a-Nb2O5, reaction Nb-O + H2 → Nb-H + H-O of one molecule with one Nb-O bond, at one 3.99 Å bond picked for a low transition state, with the attacked Nb bonded to 6 O, and the leaving O to 2 Nb at angles of 55° and 167° to the bond by r2SCAN+rVV10 (remark: this method missed its lab check on reaction energies; a learned potential made the glass; other bonds change too; the search is unsure in glasses with a metal; reducing the cations instead may be far more favourable; the attacked bond doesn't fully break; counted from a lower form of the glass) -> reaction energy (from the free gas and the empty glass, negative if favourable) 0.29 eV
Nb2N (space group P-31m), Na migration by the interstitial mechanism by r²SCAN -> Bader charge of Na (in the lowest state) 0.66 e, magnetic moment of Na (in the lowest state) 0 μB, relaxation volume (in the lowest state) 11.8 Å³, shortest Na-Nb distance (in the lowest state) 2.31 Å, shortest Na-N distance (in the lowest state) 2.46 Å
pristine Ti(0001), ordered monolayer of the phosphonic acid C4H11O3P (R-PO(OH)2 → RPO3H* + ½ H2, R = butyl), 4.49 molecules per nm², 1 per cell by BEEF-vdW on rev-vdW-DF2 geometries (remark: this kind of calculation missed its lab check; r2SCAN+rVV10's magnetism here may be an artefact; such changes were mostly too negative; without spin, though the layer may be magnetic) -> change in work function on coating -2.11 eV
F-covered amorphous Al2O3 (7.2 F atoms/nm²), ligand transfer F* + AlCl3 → Cl* + AlFCl2, which hands Cl to a top Al atom (originally bonded to 2 O and 2 F), 1.11 nm² cell by rev-vdW-DF2//r2SCAN+rVV10 (remark: r2SCAN+rVV10 missed its lab check on barriers; one patch of a glass that a learned potential made; the barrier may be largely the molecule's release from another site; the surface is metastable, as it has a lower form) -> activation barrier (from the adsorbed state) 0.84 eV, transition-state energy (relative to the separated reactants) -0.86 eV, reverse barrier (from the adsorbed products) 0.67 eV, overall barrier (largest rise from any state to a later one, desorption included) 1.70 eV
α-cristobalite SiO2(101) surface with 2.4 OSi(CH3)3 and 2.4 OH groups per nm², C atom (in a molecule with no bond to the surface; bonded to 3 H and C; C-C 1.54 Å; one of 5 alike) of intact adsorbed 2,2,6,6-tetramethyl-3,5-heptanedione (enol), coverage 0.61 per nm² by r2SCAN ΔSCF on r2SCAN+rVV10 geometries (remark: its lab check passed, but had no case like this; one of several forms of this termination) -> core-level C 1s binding energy (from the vacuum level of the adsorbate-free surface, calibrated to one measured line) 290.16 eV
Ga-Zn-O in the amorphous phase (Ga:Zn at. ratio 2:1), H atom (neighbours Ga at 1.58 Å (which has 4 O), Zn at 1.90 Å (3 O); nearest O at 2.49 and 2.65 Å) at interstitial H (charge -1; as H on metal; nearest metals Ga at 1.6 Å, Zn at 1.9 Å, Ga at 3.0 Å, Ga at 3.3 Å and Ga at 3.6 Å) by LAK on r2SCAN geometries (remark: such values missed their lab check, which had only other elements; a learned potential made the glass; usually not the lowest form at this charge; includes a lasting rearrangement of the glass) -> quadrupole coupling C_Q of ²H 0.067 MHz, field-gradient asymmetry η 0.42
bare rutile TiO2(110), ordered monolayer of the thiol C11H24S (R-SH → RS* + H*, R = undecyl, H* on a surface anion), 3.49 molecules per nm², 2 per cell by rev-vdW-DF2 (remark: this kind of calculation missed its lab check; sensitive to the slab's thickness; protons moved, so the layer isn't quite the equation's product) -> monolayer thickness (from the uncoated surface's top atom to the molecules', not counting H) 9.2 Å
a C vacancy near the interface of Al2O3 on 4H-SiC(0001), 4.0 Å into the 4H-SiC from interface 1, the Si face, (0001), of 4H-SiC against Al2O3, at a site bonded to 4 Si by HSE06 (remark: one site in one model) -> net spin moment (charge state +1) 1 μB, shortest distance across the vacancy, Si-Si (charge state +1) 2.97 Å, largest Hirshfeld spin of one atom, on Si (charge state +1) 0.20 μB
Si₂Ge≡Ge• centre near the SiO2/relaxed Si0.5Ge0.5(001) interface, 0.5 Å into the Si0.5Ge0.5 from interface 2, total charge 0, reaction: Ge-H + HCl → Ge-Cl + H2 by RPBE + transition-state theory with a kT/h prefactor (remark: one path at one site in one model; not checked against measurements) -> log10 of the zero-point-corrected reverse rate per second (at 125 °C) 0.0, log10 of the zero-point-corrected reverse rate per second (at 400 °C) 5.5
AlN(0001) with 0.75 ML OH and 0.25 ML H2O together capping every top Al atom, surface O atom (bonded to Al, and to Si of the adsorbate; level with the adsorbate-free surface's top heavy atom) beside intact adsorbed SiH2Cl2, coverage 1.00 per nm² by r2SCAN ΔSCF on r2SCAN+rVV10 geometries (remark: its lab check passed, but had no case like this; the slab has an unscreened polarization field; the surface is metastable, as it has a lower form; the slab's own field lowers the top's lines by roughly 0.55 eV against the substrate's; at best metastable, as a reacted form is lower; a bond of the surface opens) -> core-level O 1s binding energy (from the vacuum level of the adsorbate-free surface, calibrated to one measured line) 535.52 eV
reaction Al(acac)(CH3)* → Al(acac)* + CH3* on Ru(10-11), acac: acetylacetonate by rev-vdW-DF2 (remark: this method missed its lab check) -> activation barrier from the adsorbed reactant 0.83 eV
monoclinic HfO2 with a fluorinated (001) face carrying bridging fluorine at an areal density of 7.6 nm⁻², S atom (bonded to 2 H, and to Hf of the surface; donating an H bond to O) of intact adsorbed H2S, coverage 0.95 per nm² by PBEsol ΔSCF on r2SCAN+rVV10 geometries (remark: not checked against measurements; one of several forms of this termination; the surface is metastable, as it has a lower form) -> core-level S 2p3/2 binding-energy shift (relative to S bonded to 2 H in gaseous H2S) -0.43 eV